First-principles data

With DFT (LDA), we obtain for monoclinic PtMoS$_{4}$ (P2/m, #10) a V/N of 17.3 Å3/atom.